Simulation summary

Compound	Case	Method	Mean 2D Young's modulus [N/m]
CdBr₂	isolated sheet	r2SCAN+rVV10	28.04
MoS₂	isolated sheet	RPBE	118.7
Sb	isolated sheet	PBEsol+D3(BJ)	40.26
BN	isolated sheet	PET-MAD-S 1.6+D3(BJ) (machine-learned potential)	247.8
Sb₂Te₃	isolated sheet	DFT-r2SCAN	61.95
WSSe	isolated sheet	DFT (LDA)	138.4
GaTe	isolated sheet	DFT (LDA)	61.64
PtSSe	isolated sheet	GFN1-xTB (tight binding)	47.16
PdS2	sheet	DFT-r2SCAN	66.40
BiOBr	sheet	DFT (LDA)	90.98
Mo₂S₃Se	isolated sheet	GFN1-xTB (tight binding)	77.83
ZrSnSe4	sheet	DFT-PBE	42.70